Relaxed structures from a DFT study of these cases:
- an N vacancy with added F near the interface of Al2SiO5 on GaN(0001)
- an N vacancy near the interface of Al2SiO5 on GaN(0001)

They can include metastable forms and reference structures, such as a clean host or a free molecule. Learned potentials proposed many of the starting structures, and made any amorphous part.

A periodic cell (Al30FGa75H4N74O76Si15), relaxed in r2SCAN:
275
Lattice="11.4785 0 0 -0.4415 11.47 0 0.5053 -0.5656 23.5528" pbc="T T T"
N 3.58 0.93 0.023
N 7.233 8.609 0.034
N 0.987 10.142 0.031
N 0.461 1.672 0.056
N 2.688 3.971 0.078
N 8.067 5.559 0.073
N 10.274 7.853 0.055
N 9.372 10.878 0.068
Ga 8.453 0.733 0.495
Ga 5.378 1.5 0.491
Ga 7.565 3.739 0.545
Ga 3.63 7.537 0.523
Ga 10.678 3.014 0.641
Ga 4.5 4.523 0.572
Ga 1.408 5.303 0.621
Ga 9.869 6.01 0.603
Ga 6.688 6.832 0.618
Ga 0.578 8.334 0.644
Ga 5.844 9.837 0.55
Ga 2.811 10.559 0.58
Ga 2.236 2.2 0.681
Ga 8.928 9.087 0.717
Ga -0.342 11.386 0.704
N 8.463 0.694 2.476
N 5.389 1.449 2.473
N 7.592 3.744 2.511
N 4.502 4.503 2.542
N 3.606 7.558 2.518
N 5.843 9.884 2.514
N 2.747 10.618 2.546
N 2.283 2.196 2.607
N 10.678 2.985 2.587
N 1.415 5.298 2.573
N 9.816 6.042 2.562
N 6.714 6.816 2.576
N 0.549 8.331 2.574
N 8.937 9.106 2.634
N -0.362 11.385 2.62
Ga 5.827 3.236 3.149
Ga 4.078 9.334 3.149
Ga 6.709 0.187 3.157
Ga 3.636 0.928 3.18
Ga 0.514 1.704 3.236
Ga 8.902 2.472 3.176
Ga 2.743 4.005 3.18
Ga 11.132 4.77 3.211
Ga 8.037 5.53 3.176
Ga 4.938 6.291 3.164
Ga 1.875 7.065 3.221
Ga 10.261 7.818 3.224
Ga 7.147 8.599 3.202
Ga 0.981 10.115 3.208
Ga 9.339 10.904 3.224
N 6.715 0.18 5.119
N 3.621 0.928 5.149
N 8.915 2.464 5.136
N 5.83 3.239 5.107
N 2.736 3.998 5.138
N 8.036 5.529 5.134
N 4.94 6.29 5.123
N 4.076 9.334 5.107
N 0.95 10.115 5.149
N 0.523 1.697 5.182
N 11.132 4.758 5.157
N 1.857 7.065 5.167
N 10.249 7.829 5.17
N 7.143 8.603 5.156
N 9.351 10.901 5.173
Ga 5.403 1.464 5.737
Ga 2.731 10.575 5.727
Ga 11.561 -0.082 5.83
Ga 8.466 0.694 5.808
Ga 2.289 2.226 5.77
Ga 10.679 2.977 5.798
Ga 7.592 3.743 5.767
Ga 4.504 4.512 5.766
Ga 1.42 5.274 5.788
Ga 9.805 6.036 5.772
Ga 6.7 6.807 5.763
Ga 3.634 7.561 5.784
Ga 0.536 8.338 5.812
Ga 8.912 9.108 5.793
Ga 5.814 9.873 5.791
N 5.375 1.477 7.694
N 7.595 3.736 7.72
N 4.498 4.513 7.715
N 1.425 5.269 7.732
N 9.818 6.035 7.713
N 6.697 6.812 7.714
N 3.63 7.553 7.73
N 8.913 9.112 7.746
N 2.709 10.549 7.665
N 11.557 -0.08 7.801
N 8.462 0.694 7.763
N 2.301 2.215 7.757
N 10.703 2.968 7.752
N 0.543 8.35 7.766
N 5.795 9.888 7.754
Ga 3.616 0.878 8.094
Ga 8.037 5.541 8.31
Ga 10.245 7.826 8.347
Ga 6.676 0.217 8.394
Ga 0.544 1.703 8.442
Ga 8.934 2.48 8.388
Ga 5.816 3.26 8.375
Ga 2.753 4.019 8.409
Ga 11.143 4.761 8.36
Ga 4.941 6.283 8.392
Ga 1.872 7.053 8.379
Ga 7.136 8.6 8.364
Ga 4.041 9.316 8.418
Ga 0.969 10.13 8.441
Ga 9.332 10.886 8.437
F 3.684 0.187 9.902
N 8.064 5.575 10.235
N 6.582 0.31 10.322
N 8.973 2.501 10.346
N 5.847 3.321 10.31
N 11.154 4.766 10.31
N 4.959 6.266 10.346
N 1.866 7.073 10.313
N 10.257 7.821 10.281
N 7.122 8.616 10.302
N 0.638 1.718 10.404
N 2.742 4.101 10.36
N 4.063 9.208 10.39
N 9.289 10.905 10.416
N 0.928 10.149 10.469
Ga 9.814 6.047 10.848
Ga 7.621 3.814 10.862
Ga 6.718 6.816 10.895
Ga 0.511 8.299 10.92
Ga 5.799 9.928 10.904
Ga 8.369 0.747 10.973
Ga 5.196 1.615 11.035
Ga 2.531 2.262 11.003
Ga 10.75 3.001 10.987
Ga 4.515 4.533 11.041
Ga 1.41 5.324 10.963
Ga 8.888 9.057 11.006
Ga 11.487 -0.013 11.061
Ga 3.635 7.45 11.101
Ga 2.706 10.264 11.2
H 9.036 8.689 12.481
O 6 10.294 12.628
O 7.598 3.869 12.711
O 9.793 5.732 12.701
O 6.837 6.452 12.686
O 0.961 8.278 12.711
O 8.351 1.102 12.845
O 11.097 0.406 12.919
O 5.503 1.867 12.907
O 2.192 2.239 12.861
O 11.06 3.193 12.905
O 4.188 4.217 12.924
O 1.167 5.497 12.868
O 3.558 7.106 12.9
O 3.311 10.564 12.872
Al 7.153 2.303 13.446
Al 11.12 4.869 13.496
Al 8.197 5.471 13.505
Al 0.591 1.836 13.554
Al 3.872 2.28 13.618
Al 2.179 6.633 13.821
Al 9.511 0.201 13.888
O 8.148 10.108 14.018
Si 6.462 10.091 14.117
Si 0.564 8.848 14.165
Al 6.367 7.08 14.302
O 1.356 10.225 14.442
Si 2.874 10.848 14.398
Si 4.313 4.789 14.462
O 10.51 8.909 14.481
O 8.142 7.065 14.622
O 3.451 0.941 14.681
O 5.955 8.676 14.692
O 8.782 4.519 14.871
O 5.586 5.633 14.871
Al 8.852 8.659 14.857
O 7.206 2.433 15.12
O 2.972 5.525 15.115
O 1.167 7.558 15.051
O 6.491 -0.246 15.159
O 0.746 1.757 15.23
O 4.127 3.282 15.152
O 11.204 5.277 15.277
O 9.72 0.755 15.475
O 3.569 10.31 15.841
Si 9.772 4.785 16.042
Al 0.11 6.784 16.423
O 8.645 9.25 16.432
Al 1.081 0.87 16.605
Si 6.707 2.464 16.592
Al 5.639 -0.354 16.653
Al 3.67 2.409 16.743
O 5.338 1.542 16.837
O 10.102 3.397 16.874
O 0.783 10.618 16.88
Al 9.5 1.38 17.015
O 1.758 3.547 16.988
Al 2.782 5.057 16.98
O 9.701 6.14 16.97
O 6.623 3.916 17.239
O 2.712 1.013 17.322
O 1.472 6.216 17.411
O 11.173 8.186 17.378
Al 2.673 10.668 17.396
O 7.79 1.621 17.55
Al 11.707 3.273 17.725
O 3.898 6.624 17.693
O 6.715 6.806 17.733
O 4.014 3.896 17.754
Si 8.156 9.719 17.84
O 6.542 10.146 17.757
O 11.31 1.416 17.906
Si 0.405 9.453 17.963
O 9.373 -0.265 18.244
Al 8.433 6.755 18.232
O 2.04 9.083 18.189
O 4.228 10.832 18.214
Al 2.422 7.352 18.444
Si 5.325 6.915 18.522
Al 5.564 4.094 18.603
O 8.446 8.463 18.836
O 11.311 4.124 19.193
Al 5.451 10.079 19.217
O 11.253 10.212 19.207
Al 10.754 0.164 19.261
O 8.814 5.327 19.278
O 4.963 8.321 19.275
Al 7.54 1.733 19.396
O 9.159 2.559 19.468
O 5.386 5.6 19.55
O 6.194 2.819 19.641
Si 9.746 4.108 19.677
O 7.095 0.081 19.963
O 2.064 6.974 20.042
O 10.676 0.909 20.911
O 5.349 10.032 21.082
O 1.741 -0.362 21.297
O 7.655 1.971 21.348
O 1.409 2.573 21.298
O 10.104 3.833 21.306
O 2.324 4.731 21.293
O 9.385 7.302 21.289
O 6.351 7.501 21.337
O 8.04 9.86 21.343
O 4.602 2.612 21.413
O 0.225 8.657 21.444
O 2.924 9.055 21.352
Al 9.428 2.153 21.537
Si 6.232 2.935 21.513
O 6.691 4.478 21.496
Al 5.665 5.879 21.499
O 0.284 6.034 21.463
Si 2.412 6.359 21.484
O 4.046 6.686 21.494
Al 4.603 8.443 21.516
Si 6.755 10.808 21.479
Al 0.454 4.239 21.55
Al 7.928 8.141 21.685
Al 0.825 0.999 21.756
Al 3.042 3.21 21.784
Si 1.514 9.6 21.807
Si 10.869 7.323 21.851
H 4.037 0.367 22.555
H 8.534 5.005 22.605
H 9.875 10.234 22.602
N 7.174 -0.336 23.252
N 9.459 1.94 23.43
N 6.307 2.696 23.416
N 2.308 6.527 23.359
N 11.686 4.176 23.502
N 5.469 5.721 23.52
N 4.624 8.742 23.485

A periodic cell (Al30FGa75H4N74O76Si15), relaxed in r2SCAN:
275
Lattice="11.4785 0 0 -0.4415 11.47 0 0.5053 -0.5656 23.5528" pbc="T T T"
N 3.576 0.929 0.023
N 7.229 8.608 0.034
N 0.984 10.14 0.031
N 0.457 1.671 0.056
N 2.684 3.97 0.078
N 8.063 5.557 0.073
N 10.27 7.851 0.054
N 9.368 10.876 0.068
Ga 8.449 0.732 0.495
Ga 5.374 1.498 0.49
Ga 7.561 3.738 0.545
Ga 3.626 7.536 0.523
Ga 5.84 9.835 0.55
Ga 10.674 3.013 0.641
Ga 4.496 4.522 0.572
Ga 1.404 5.301 0.621
Ga 9.865 6.008 0.602
Ga 6.684 6.831 0.618
Ga 0.574 8.333 0.644
Ga 2.807 10.558 0.579
Ga 2.233 2.198 0.68
Ga 8.925 9.086 0.717
Ga -0.346 11.384 0.704
N 8.46 0.693 2.477
N 5.385 1.448 2.472
N 7.588 3.743 2.511
N 4.499 4.502 2.541
N 3.602 7.557 2.517
N 5.839 9.883 2.513
N 2.743 10.617 2.545
N 2.279 2.195 2.607
N 10.674 2.984 2.586
N 1.411 5.297 2.572
N 9.812 6.04 2.562
N 6.711 6.814 2.575
N 0.545 8.329 2.574
N 8.934 9.105 2.634
N -0.365 11.383 2.619
Ga 5.822 3.234 3.15
Ga 4.074 9.332 3.147
Ga 6.705 0.187 3.157
Ga 3.632 0.926 3.18
Ga 0.51 1.702 3.235
Ga 8.898 2.47 3.175
Ga 2.739 4.005 3.178
Ga 11.128 4.768 3.21
Ga 8.033 5.529 3.176
Ga 4.935 6.29 3.163
Ga 1.871 7.064 3.221
Ga 10.258 7.816 3.224
Ga 7.144 8.597 3.201
Ga 0.977 10.114 3.208
Ga 9.336 10.903 3.225
N 6.71 0.181 5.12
N 3.616 0.927 5.149
N 8.911 2.463 5.135
N 5.825 3.237 5.109
N 2.733 4 5.135
N 8.032 5.527 5.134
N 4.937 6.289 5.122
N 4.073 9.332 5.105
N 0.947 10.114 5.15
N 0.518 1.695 5.18
N 11.129 4.755 5.156
N 1.853 7.064 5.167
N 10.245 7.827 5.171
N 7.141 8.602 5.155
N 9.348 10.899 5.174
Ga 5.396 1.463 5.74
Ga 2.728 10.572 5.727
Ga 11.558 -0.085 5.832
Ga 8.463 0.693 5.807
Ga 2.282 2.228 5.765
Ga 10.675 2.974 5.797
Ga 7.588 3.741 5.767
Ga 4.501 4.511 5.765
Ga 1.416 5.274 5.787
Ga 9.801 6.034 5.771
Ga 6.696 6.806 5.763
Ga 3.63 7.56 5.783
Ga 0.532 8.336 5.814
Ga 8.908 9.106 5.793
Ga 5.811 9.872 5.788
N 5.364 1.475 7.704
N 2.292 2.219 7.745
N 7.59 3.733 7.719
N 4.496 4.514 7.715
N 1.421 5.269 7.731
N 9.814 6.032 7.712
N 6.693 6.812 7.714
N 3.625 7.553 7.73
N 8.909 9.109 7.747
N 5.793 9.887 7.75
N 2.708 10.546 7.665
N 11.555 -0.084 7.805
N 8.458 0.694 7.762
N 10.699 2.965 7.751
N 0.538 8.347 7.767
Ga 3.601 0.88 8.089
Ga 8.033 5.539 8.31
Ga 10.24 7.822 8.35
Ga 6.672 0.216 8.392
Ga 0.542 1.701 8.442
Ga 8.93 2.479 8.388
Ga 5.812 3.261 8.382
Ga 2.75 4.017 8.399
Ga 11.139 4.758 8.358
Ga 4.937 6.284 8.391
Ga 1.866 7.052 8.38
Ga 7.131 8.599 8.365
Ga 4.038 9.318 8.407
Ga 9.327 10.884 8.437
Ga 0.963 10.123 8.453
F 3.293 0.286 9.909
N 8.059 5.577 10.234
N 6.57 0.314 10.317
N 8.971 2.5 10.346
N 5.854 3.337 10.314
N 11.154 4.76 10.31
N 4.947 6.282 10.346
N 1.861 7.067 10.315
N 10.241 7.809 10.283
N 7.106 8.62 10.303
N 0.638 1.711 10.405
N 2.746 4.087 10.352
N 4.04 9.253 10.377
N 9.274 10.903 10.415
N 0.883 10.109 10.486
Ga 9.808 6.036 10.848
Ga 7.623 3.817 10.864
Ga 6.713 6.818 10.894
Ga 0.491 8.273 10.935
Ga 5.786 9.939 10.904
Ga 8.359 0.748 10.973
Ga 5.191 1.63 11.043
Ga 2.535 2.253 10.996
Ga 10.75 2.993 10.985
Ga 4.515 4.541 11.04
Ga 1.412 5.312 10.961
Ga 8.876 9.055 11.005
Ga 11.474 -0.022 11.059
Ga 3.626 7.472 11.096
Ga 2.665 10.271 11.203
H 9.027 8.689 12.48
O 5.991 10.302 12.629
O 7.609 3.871 12.713
O 9.797 5.729 12.703
O 6.836 6.449 12.684
O 0.963 8.248 12.728
O 8.353 1.103 12.845
O 2.203 2.202 12.847
O 11.093 0.399 12.918
O 5.518 1.881 12.917
O 11.069 3.187 12.903
O 4.177 4.22 12.918
O 1.172 5.488 12.866
O 3.556 7.118 12.894
O 3.296 10.556 12.868
Al 0.595 1.824 13.547
Al 7.165 2.31 13.452
Al 11.125 4.863 13.496
Al 8.199 5.473 13.507
Al 3.883 2.272 13.615
Al 2.168 6.648 13.81
Al 9.509 0.197 13.888
O 8.142 10.108 14.017
Si 6.457 10.091 14.115
Si 0.558 8.844 14.174
Al 6.361 7.077 14.298
O 1.349 10.223 14.44
Si 2.87 10.843 14.397
Si 4.301 4.791 14.457
O 10.502 8.91 14.476
O 8.137 7.065 14.621
O 3.461 0.935 14.68
O 5.95 8.675 14.686
O 8.775 4.522 14.876
O 5.577 5.631 14.866
Al 8.846 8.658 14.856
O 7.222 2.426 15.127
O 4.117 3.283 15.147
O 2.963 5.53 15.108
O 1.162 7.559 15.063
O 6.487 -0.249 15.16
O 0.755 1.75 15.222
O 11.203 5.273 15.277
O 9.726 0.75 15.476
O 3.563 10.302 15.839
Si 9.77 4.782 16.042
Al 0.106 6.78 16.429
O 8.641 9.249 16.431
Al 1.076 0.866 16.603
Si 6.706 2.461 16.594
Al 5.634 -0.354 16.652
Al 3.665 2.408 16.738
O 5.335 1.542 16.834
O 10.1 3.394 16.873
O 0.778 10.614 16.88
Al 9.496 1.377 17.014
O 1.754 3.545 16.984
Al 2.778 5.057 16.974
O 9.702 6.137 16.971
O 6.621 3.914 17.239
O 2.708 1.01 17.318
O 1.469 6.211 17.415
O 11.168 8.183 17.384
Al 2.669 10.665 17.395
O 7.787 1.617 17.554
Al 11.705 3.271 17.725
O 4.01 3.895 17.749
O 3.895 6.624 17.69
O 6.713 6.805 17.733
Si 8.153 9.717 17.84
O 6.539 10.144 17.758
O 11.308 1.414 17.904
Si 0.402 9.451 17.966
O 9.371 -0.268 18.243
Al 8.431 6.754 18.232
O 2.036 9.081 18.189
O 4.224 10.83 18.212
Al 2.42 7.349 18.444
Si 5.322 6.914 18.52
Al 5.559 4.092 18.601
O 8.443 8.461 18.835
O 11.309 4.122 19.192
Al 5.447 10.077 19.216
O 11.252 10.212 19.208
Al 10.752 0.163 19.261
O 8.811 5.325 19.277
O 4.96 8.32 19.274
Al 7.536 1.732 19.397
O 9.157 2.558 19.468
O 5.381 5.598 19.548
O 6.19 2.817 19.64
Si 9.744 4.107 19.677
O 7.091 0.08 19.963
O 2.06 6.974 20.043
O 10.673 0.908 20.911
O 5.345 10.03 21.081
O 1.738 -0.363 21.297
O 7.652 1.971 21.348
O 1.406 2.572 21.298
O 10.101 3.832 21.306
O 2.321 4.73 21.292
O 9.381 7.301 21.289
O 6.347 7.499 21.337
O 8.037 9.858 21.343
O 4.598 2.611 21.413
O 0.221 8.655 21.443
O 2.92 9.054 21.352
Al 9.425 2.152 21.537
Si 6.229 2.934 21.512
O 6.688 4.477 21.495
Al 5.662 5.877 21.498
O 0.282 6.033 21.463
Si 2.408 6.358 21.484
O 4.043 6.685 21.494
Al 4.599 8.441 21.516
Si 6.751 10.806 21.479
Al 0.45 4.238 21.55
Al 7.924 8.139 21.685
Al 0.822 0.998 21.756
Al 3.039 3.209 21.784
Si 1.511 9.598 21.807
Si 10.865 7.321 21.85
H 4.033 0.366 22.555
H 8.53 5.003 22.605
H 9.871 10.233 22.602
N 7.17 -0.338 23.251
N 9.456 1.938 23.43
N 6.303 2.695 23.416
N 2.304 6.526 23.359
N 11.683 4.175 23.501
N 5.466 5.72 23.519
N 4.62 8.741 23.485

A periodic cell (Al30FGa75H4N74O76Si15, charge +2), relaxed in HSE06:
275
Lattice="11.4785 0 0 -0.4415 11.47 0 0.5053 -0.5656 23.5528" pbc="T T T"
N 3.566 0.916 0.045
N 0.447 1.657 0.077
N 2.67 3.956 0.092
N 8.042 5.542 0.101
N 10.263 7.838 0.077
N 7.212 8.585 0.068
N 0.976 10.132 0.05
N 9.358 10.858 0.093
Ga 8.438 0.71 0.507
Ga 5.364 1.476 0.501
Ga 3.609 7.522 0.53
Ga 10.66 3.005 0.637
Ga 7.546 3.721 0.552
Ga 4.479 4.506 0.581
Ga 1.388 5.291 0.615
Ga 9.851 5.992 0.604
Ga 6.666 6.81 0.638
Ga 5.828 9.82 0.565
Ga 2.795 10.549 0.595
Ga 2.222 2.187 0.692
Ga 0.567 8.323 0.655
Ga 8.914 9.068 0.729
Ga -0.356 11.37 0.717
N 8.441 0.679 2.491
N 5.37 1.435 2.494
N 7.569 3.731 2.523
N 3.587 7.553 2.535
N 5.818 9.872 2.534
N 2.266 2.186 2.625
N 10.658 2.975 2.591
N 4.481 4.493 2.557
N 1.397 5.291 2.578
N 9.796 6.032 2.571
N 6.69 6.801 2.597
N 0.534 8.327 2.593
N 8.916 9.092 2.648
N 2.731 10.613 2.568
N -0.376 11.371 2.639
Ga 5.805 3.226 3.147
Ga 6.689 0.173 3.163
Ga 3.616 0.919 3.189
Ga 0.492 1.696 3.228
Ga 8.88 2.46 3.163
Ga 2.72 3.999 3.173
Ga 11.113 4.761 3.197
Ga 8.017 5.518 3.169
Ga 4.912 6.282 3.165
Ga 1.856 7.056 3.221
Ga 10.245 7.808 3.219
Ga 7.124 8.586 3.198
Ga 4.053 9.327 3.161
Ga 0.972 10.108 3.221
Ga 9.32 10.89 3.216
N 6.69 0.169 5.139
N 8.886 2.456 5.13
N 5.802 3.233 5.118
N 2.711 3.995 5.144
N 8.013 5.52 5.136
N 4.909 6.286 5.137
N 4.04 9.339 5.139
N 3.6 0.931 5.185
N 0.497 1.694 5.186
N 11.11 4.754 5.152
N 1.837 7.062 5.178
N 10.232 7.827 5.176
N 7.115 8.594 5.16
N 0.952 10.119 5.181
N 9.33 10.889 5.169
Ga 5.387 1.461 5.731
Ga 7.568 3.735 5.745
Ga 9.783 6.031 5.747
Ga 6.675 6.797 5.743
Ga 11.534 -0.091 5.804
Ga 8.452 0.684 5.783
Ga 2.256 2.23 5.751
Ga 10.645 2.976 5.763
Ga 4.476 4.507 5.751
Ga 1.394 5.272 5.766
Ga 3.608 7.562 5.789
Ga 0.518 8.338 5.802
Ga 8.884 9.098 5.769
Ga 5.787 9.856 5.785
Ga 2.722 10.592 5.769
N 8.45 0.682 7.748
N 5.367 1.471 7.722
N 10.651 2.97 7.723
N 7.562 3.726 7.711
N 4.464 4.503 7.721
N 1.396 5.27 7.723
N 9.793 6.033 7.698
N 6.665 6.797 7.701
N 8.874 9.1 7.731
N 11.524 -0.088 7.781
N 2.254 2.227 7.778
N 3.602 7.568 7.755
N 0.529 8.368 7.768
N 5.756 9.863 7.761
N 2.718 10.619 7.784
Ga 3.601 0.947 8.085
Ga 6.679 0.176 8.33
Ga 5.794 3.263 8.345
Ga 11.112 4.752 8.319
Ga 8.011 5.532 8.268
Ga 10.219 7.829 8.296
Ga 7.102 8.577 8.341
Ga 0.468 1.698 8.366
Ga 8.894 2.47 8.358
Ga 2.714 4.03 8.377
Ga 4.916 6.276 8.365
Ga 1.837 7.051 8.352
Ga 0.951 10.157 8.43
Ga 9.309 10.862 8.403
Ga 4.01 9.323 8.462
N 8.028 5.542 10.195
N 10.222 7.815 10.237
N 6.649 0.195 10.268
N 0.465 1.696 10.343
N 8.902 2.476 10.334
N 5.785 3.267 10.313
N 11.125 4.736 10.269
N 4.926 6.217 10.329
N 1.821 7.048 10.298
N 7.065 8.572 10.282
F 3.665 1.156 10.363
N 2.701 4.049 10.375
N 0.925 10.197 10.418
N 9.275 10.851 10.398
N 3.972 9.249 10.459
Ga 9.789 6.034 10.768
Ga 0.463 8.313 10.82
Ga 7.587 3.812 10.851
Ga 6.694 6.775 10.869
Ga 5.762 9.853 10.937
Ga 11.448 -0.061 11.039
Ga 8.417 0.689 10.958
Ga 5.564 1.52 11
Ga 2.103 2.377 10.953
Ga 10.64 3.016 10.986
Ga 1.333 5.33 10.983
Ga 8.835 9.012 10.977
Ga 4.476 4.504 11.059
Ga 3.6 7.401 11.055
Ga 2.53 10.016 11.486
H 8.955 8.587 12.442
O 1.172 8.676 12.531
O 9.797 5.738 12.588
O 6.074 10.348 12.613
O 2.285 2.017 12.733
O 7.592 3.844 12.709
O 6.859 6.41 12.651
O 8.374 1.079 12.826
O 5.512 1.817 12.825
O 3.533 6.98 12.833
O 11.121 0.377 12.897
O 11.153 3.171 12.862
O 4.168 4.138 12.936
O 1.074 5.501 12.88
O 3.361 10.631 12.952
Al 8.254 5.458 13.448
Al 7.196 2.276 13.457
Al 0.623 1.782 13.551
Al 3.913 2.248 13.612
Al 10.98 4.84 13.578
Al 2.255 6.44 13.834
Al 9.543 0.176 13.873
O 8.231 10.062 13.975
Si 0.692 8.901 14.072
Si 6.544 10.063 14.092
Al 6.427 7.047 14.268
O 10.62 8.774 14.305
Si 4.385 4.728 14.479
O 1.409 10.263 14.533
Si 2.928 10.88 14.486
O 9.23 4.493 14.638
O 8.198 7.005 14.57
O 6 8.644 14.603
O 3.523 0.979 14.752
O 5.642 5.603 14.828
Al 8.965 8.594 14.805
O 1.347 7.592 14.873
O 7.311 2.489 15.116
O 4.285 3.221 15.132
O 3.019 5.405 15.129
O 6.596 -0.291 15.158
O 0.881 1.765 15.204
O 11.314 5.443 15.332
O 9.792 0.763 15.434
O 3.652 10.334 15.883
Si 9.878 4.875 16.059
Al 0.361 6.899 16.288
O 8.698 9.239 16.352
Si 6.866 2.443 16.614
Al 1.221 1.063 16.693
Al 3.934 2.32 16.703
Al 5.314 11.05 16.669
O 5.526 1.477 16.824
O 10.153 3.536 16.927
O 9.517 6.167 16.927
Al 9.575 1.155 17.043
O 0.899 10.779 16.965
O 1.657 3.585 17.134
Al 2.78 4.99 17.062
O 11.282 8.298 17.129
O 6.696 3.877 17.267
O 2.867 1.091 17.369
O 1.552 6.282 17.391
Al 2.756 10.725 17.449
O 7.923 1.597 17.573
O 4.074 3.832 17.692
O 3.92 6.556 17.718
O 6.694 6.77 17.738
O 6.607 10.086 17.741
Si 8.215 9.637 17.787
O 11.303 1.431 17.936
Al 11.631 3.333 17.876
Si 0.482 9.498 17.892
O 9.454 -0.35 18.2
Al 8.396 6.691 18.235
O 2.097 9.097 18.151
O 4.325 10.831 18.229
Si 5.328 6.87 18.548
Al 2.502 7.379 18.472
Al 5.6 4.06 18.611
O 8.494 8.403 18.779
Al 5.516 10.031 19.229
O 11.27 10.13 19.172
Al 10.796 0.091 19.298
O 8.784 5.321 19.328
O 4.955 8.292 19.256
Al 7.548 1.703 19.439
O 11.286 4.131 19.383
O 9.138 2.564 19.567
O 6.183 2.765 19.642
O 5.387 5.555 19.566
Si 9.687 4.118 19.789
O 7.16 0.021 19.959
O 2.064 6.976 20.043
O 10.665 0.876 20.919
O 5.37 9.998 21.08
O 1.707 -0.378 21.303
O 1.391 2.557 21.314
O 2.309 4.716 21.292
O 9.381 7.279 21.324
O 7.61 1.914 21.381
O 4.579 2.59 21.425
O 10.03 3.841 21.407
O 6.336 7.47 21.355
O 2.917 9.061 21.372
O 8.045 9.81 21.374
Si 6.203 2.9 21.541
Al 0.427 4.228 21.52
O 6.656 4.441 21.512
Al 5.639 5.852 21.526
O 0.315 6.045 21.494
Si 2.375 6.346 21.492
O 4.023 6.673 21.508
O 0.214 8.65 21.472
Si 6.771 10.771 21.495
Al 9.397 2.131 21.556
Al 4.586 8.429 21.553
Al 7.914 8.097 21.729
Al 0.811 0.988 21.779
Al 3.021 3.198 21.796
Si 1.502 9.591 21.826
Si 10.866 7.316 21.876
H 4.021 0.356 22.579
H 8.512 4.984 22.635
H 9.86 10.213 22.63
N 7.164 -0.365 23.266
N 9.437 1.914 23.448
N 6.285 2.674 23.439
N 2.296 6.516 23.375
N 11.67 4.165 23.505
N 5.449 5.704 23.541
N 4.607 8.731 23.51
